Pbcn-phase Hf0.5Zr0.5O2 with Ga and Ta substituting 12.5% and 12.5% of the cations, respectively, 0 GPa, Hf12Zr12Ga4Ta4O64 quasirandom supercell, single configuration
functional: r2SCAN+rVV10
average effective coordination number of Ta: 5.7
mean bond distance of Ta to its bonded neighbours: 1.982 Å
average effective coordination number of O: 2.8
mean bond distance of O to its bonded neighbours: 2.056 Å

rutile-structured TiO2 with Ta-for-Ti substitutions and Ti vacancies (4 and 1, respectively, per 12 f.u.), cell relaxed to zero stress, most favorable configuration found, in space group Pm
functional: r2SCAN+rVV10
remark: not checked against measurements; the rutile cell can't hold a distortion that may lower it
effective CN of Ta atoms: 5.6
maximum atomic displacement of Ta relative to its ideal position: 0.19 Å
maximum atomic displacement of O relative to its ideal position: 0.21 Å

polar o-Hf0.5Zr0.5O2 co-doped on the cation sublattice with Al (12.5%) and Ta (12.5%), 0 GPa, Hf12Zr12Al4Ta4O64 quasirandom supercell, single configuration
functional: r2SCAN+rVV10
average effective coordination number of Ta: 6.1
mean bond distance of Ta to its bonded neighbours: 2.016 Å
average effective coordination number of O: 3.1
mean bond distance of O to its bonded neighbours: 2.077 Å

rutile TiO2 with 1 Ti replaced by Ta and 1 O by N in a supercell of 16 formula units, lowest-energy config. found, stress = 0, SG Cm
functional: r2SCAN+rVV10
remark: not checked against measurements
effective CN of Ta atoms: 6
maximum atomic displacement of Ta relative to its ideal position: 0.01 Å
maximum atomic displacement of O relative to its ideal position: 0.04 Å
maximum atomic displacement of N relative to its ideal position: 0.00 Å

monoclinic (P21/c) HfO2 with Ta on 12.5% of cation sites and N on 6.25% of anion sites, 0 GPa, Hf28Ta4O60N4 quasirandom supercell, single configuration
functional: r2SCAN+rVV10
average effective coordination number of Ta: 6.6
mean bond distance of Ta to its bonded neighbours: 2.069 Å
average effective coordination number of Hf: 6.7
mean bond distance of Hf to its bonded neighbours: 2.126 Å
average effective coordination number of O: 3.4
mean bond distance of O to its bonded neighbours: 2.120 Å

polar o-Hf0.5Zr0.5O2 co-doped on the cation sublattice with Gd (3.12%) and Ta (3.12%), 0 GPa, Hf15Zr15GdTaO64 quasirandom supercell, single configuration
functional: r2SCAN+rVV10
average effective coordination number of Ta: 6.6
mean bond distance of Ta to its bonded neighbours: 2.046 Å
average effective coordination number of O: 3.4
mean bond distance of O to its bonded neighbours: 2.136 Å

rutile TiO2 supercell (8 formula units) with 2 In and 2 Ta substituting for Ti atoms, lowest arrangement found, stress-free, space group Ima2
functional: r2SCAN+rVV10
remark: not checked against measurements
effective CN of Ta atoms: 5.9
maximum atomic displacement of Ta relative to its ideal position: 0.12 Å
average In–ligand bond length: 2.137 Å
smallest nearest-neighbor distance around In: 2.130 Å
effective CN of In atoms: 6
maximum atomic displacement of In relative to its ideal position: 0.01 Å

Hf0.5Zr0.5O2 with the monoclinic P21/c structure and dual cation substitution by La (3.12%) and Ta (3.12%), 0 GPa, Hf15Zr15LaTaO64 quasirandom supercell, single configuration
functional: r2SCAN+rVV10
average effective coordination number of Ta: 6.6
mean bond distance of Ta to its bonded neighbours: 2.047 Å
average effective coordination number of O: 3.4
mean bond distance of O to its bonded neighbours: 2.136 Å

antipolar Pbca-Hf0.5Zr0.5O2 with 12.5% of the host cations replaced by lutetium and 12.5% by tantalum, 0 GPa, Hf12Zr12Lu4Ta4O64 quasirandom supercell, single configuration
functional: r2SCAN+rVV10
average effective coordination number of Ta: 6.7
mean bond distance of Ta to its bonded neighbours: 2.048 Å
average effective coordination number of O: 3.4
mean bond distance of O to its bonded neighbours: 2.131 Å

Ta-doped anatase TiO2 (4 Ta on Ti sites and 1 Ti vacancy per 16 formula units), lowest in energy of the arrangements tried, relaxed to σij = 0, P-4m2 space group
functional: r2SCAN+rVV10
remark: not checked against measurements
effective CN of Ta atoms: 5.5
maximum atomic displacement of Ta relative to its ideal position: 0.16 Å
maximum atomic displacement of O relative to its ideal position: 0.30 Å

polar o-HfO2 co-doped on the cation sublattice with Mg (6.25%) and Ta (12.5%), 0 GPa, Hf26Ta4Mg2O64 quasirandom supercell, single configuration
functional: r2SCAN+rVV10
average effective coordination number of Ta: 6.5
mean bond distance of Ta to its bonded neighbours: 2.040 Å
average effective coordination number of Hf: 6.7
mean bond distance of Hf to its bonded neighbours: 2.125 Å
average effective coordination number of Mg: 6.1
mean bond distance of Mg to its bonded neighbours: 2.143 Å

rutile TiO2 supercell (16 formula units) with 1 Mg and 2 Ta substituting for Ti atoms, lowest-energy config. found, stress = 0, SG Cm
functional: r2SCAN+rVV10
remark: not checked against measurements; the rutile cell can't hold a distortion that may lower it
effective CN of Ta atoms: 6
maximum atomic displacement of Ta relative to its ideal position: 0.05 Å
average Mg–ligand bond length: 2.044 Å
smallest nearest-neighbor distance around Mg: 2.033 Å
effective CN of Mg atoms: 6
maximum atomic displacement of Mg relative to its ideal position: 0.02 Å

tetragonal (P42/nmc) Hf0.5Zr0.5O2 co-doped with 12.5 at.% La and 12.5 at.% Ta (cation basis), 0 GPa, Hf12Zr12La4Ta4O64 quasirandom supercell, single configuration
functional: r2SCAN+rVV10
remark: the tetragonal cell is distorted, and is tetragonal only on average
average effective coordination number of Ta: 5.3
mean bond distance of Ta to its bonded neighbours: 1.970 Å
average effective coordination number of O: 3.1
mean bond distance of O to its bonded neighbours: 2.135 Å

tetragonal (P42/nmc) Hf0.5Zr0.5O2 co-doped with 3.12 at.% Al and 3.12 at.% Ta (cation basis), 0 GPa, Hf15Zr15AlTaO64 quasirandom supercell, single configuration
functional: r2SCAN+rVV10
average effective coordination number of Ta: 5.9
mean bond distance of Ta to its bonded neighbours: 2.015 Å
average effective coordination number of O: 3.1
mean bond distance of O to its bonded neighbours: 2.116 Å

rutile TiO2 supercell (8 formula units) with 4 Sc and 4 Ta substituting for Ti atoms, lowest in energy of the arrangements tried, relaxed to σij = 0, P-421m space group
functional: r2SCAN+rVV10
remark: not checked against measurements
effective CN of Ta atoms: 5.9
maximum atomic displacement of Ta relative to its ideal position: 0.04 Å
maximum atomic displacement of O relative to its ideal position: 0.10 Å

tetragonal (P42/nmc) Hf0.5Zr0.5O2 with Y on 12.5% of the cation sites and Ta on 12.5% of the cation sites, stress-free, one quasi-random Hf12Zr12Y4Ta4O64 cell
functional: r2SCAN+rVV10
average effective coordination number of Ta: 4.9
mean bond distance of Ta to its bonded neighbours: 1.952 Å
average effective coordination number of O: 3.2
mean bond distance of O to its bonded neighbours: 2.133 Å

tetragonal (P42/nmc) ZrO2 co-doped with 3.12 at.% Ca and 6.25 at.% Ta (cation basis), 0 GPa, Zr29Ta2CaO64 quasirandom supercell, single configuration
functional: r2SCAN+rVV10
average effective coordination number of Ta: 4.7
mean bond distance of Ta to its bonded neighbours: 1.952 Å
average effective coordination number of Zr: 6.7
mean bond distance of Zr to its bonded neighbours: 2.156 Å
average effective coordination number of Ca: 7.7
mean bond distance of Ca to its bonded neighbours: 2.340 Å